DFT results

According to r²SCAN, CsB3O5 (Fdd2) has a theoretical band-gap energy of 5.45 eV. Measurements on CsB3O5 (P212121) find an optical gap of 7.42 eV (absorption edge). According to GW (G0W0@r2SCAN), LuOBr (P4/nmm) has a theoretical band-gap energy of 6.42 eV. At the r2SCAN+U level, NiGaO(AsO4) (C2/c) shows a theoretical band-gap energy of 2.66 eV. At the HSE06 level, cubic antiperovskite K3OBr shows a theoretical band-gap energy of 2.20 eV.